Computed values

BaTaS3 (space group P63/mmc), (10-10) surface, 17.6 Å film by PBEsol → N(E) within ~0.2 eV of EF 0.302 states/eV per atom